DFT results

We ran PET-OMat-S (machine-learned potential) on InAl3AsBi3 in No. 38 and found that its bulk modulus is 41 GPa.

We ran r²SCAN on NbTa2Mo3 in Cmm2 and found that its density is 12.28 g/cm³, its mean distance to the nearest neighbour is 2.734 Å, its lattice constant a is 3.201 Å, its lattice constant b is 4.601 Å, its lattice constant c is 13.64 Å and its mean distance from the Nb site to its 14 nearest neighbours is 3.005 Å.